Calculated properties

CuAsS [P-3m1], (10-10) biaxial strain, ε = -2.4%
functional: HISS
N(E) within ~0.2 eV of E_F: 0.163 states/eV per atom
E_strain: 8.027 meV per atom
mean in-plane stress σ_∥ (positive = tensile): -3.058 GPa

Ti2Ga3N5 [Imm2], constrained to the Sc2Ga3N5 lattice
functional: DFT-PBEsol
N(E) within ~0.2 eV of E_F: 0.414 states/eV per atom

BaAl2Zn2 [I4/mmm]
functional: TM
N(E) within ~0.2 eV of E_F: 0.429 states/eV per atom

AgAuSn8 [C222], (100) biaxial strain, ε = +2%
functional: vdW-DF-cx
remark: doubtful
N(E) within ~0.2 eV of E_F: 0.456 states/eV per atom
E_strain: 5.997 meV per atom

B2 TiRu [Pm-3m]
functional: GW (G₀W₀@PBEsol)
N(E) within ~0.2 eV of E_F: 0.191 states/eV per atom
mean magnitude of the group velocity on the Fermi surface: 7.272 10⁵ m/s

Ti5MoAu2 [P-4m2]
functional: mBEEF
N(E) within ~0.2 eV of E_F: 0.734 states/eV per atom

ZrRuNiMg [F-43m]
functional: DFT-r2SCAN
N(E) within ~0.2 eV of E_F: 0.301 states/eV per atom
mean magnitude of the group velocity on the Fermi surface: 3.677 10⁵ m/s
Drude plasma energy ħω_p averaged over directions: 2.711 eV
ρ × λ (directional average): 25.90 10⁻¹⁶ Ω m²

Zr3Pt [Pm-3n], constrained to the Ti3Pt lattice
functional: SCAN+rVV10
N(E) within ~0.2 eV of E_F: 0.904 states/eV per atom